[PET-MAD-S 1.6 (machine-learned potential)] VWO5 (I4mm): volume = 16.5 Å^3/atom